DFT results

| Compound | Symmetry | Case | Theory | Remark | Result |
|---|---|---|---|---|---|
| scandium trialuminide | Pm-3m, #221 | Sb-for-Al substitution | r2SCAN + defect scattering theory | not checked against measurements | specific residual resistivity (dilute limit) 2.85 μΩ cm per at.% |
| amorphous indium-zinc oxide (5:1 In:Zn) | - | O atom (bonded to 2 In and 1 Zn; to 3 In and 1 Zn without the defect; 1.77 Å from the defect) at an O vacancy (charge +2; the missing O was bonded to 2 In and 1 Zn; nearest metals In at 1.9 Å, Zn at 2.0 Å, In at 2.2 Å, In at 3.0 Å and In at 3.2 Å) | LAK on r2SCAN geometries | such values missed their lab check; a learned potential made the glass; the structure isn't a minimum in HSE06 | ¹⁷O quadrupole coupling constant (C_Q) -4.00 MHz |